First-principles data

According to HSE06, the (01-12) surface of K3HoV2O8 (P-3m1) (ending in O over KO, from the bulk band edges) (remark: 4f levels left out) has an electron affinity of 2.55 eV.
According to HSE06, hexagonal perovskite Ba5Ta4O15(01-11) surface (BaO2-terminated, with O beneath, from the bulk band edges) has an electron affinity of 2.09 eV.
At the HSE06 level, Ba2GeTe2S2(0 0 1) surface (P21/m, no. 11) (Ba-terminated, with Te and 2 S beneath, from the bulk band edges) shows an electron affinity of 2.32 eV.
According to r2SCAN+rVV10, AgC6F5(1 0 0) surface (Cmcm, no. 63) (terminated by 2 F, with 2 C beneath, from the bulk band edges) has an electron affinity of 3.47 eV.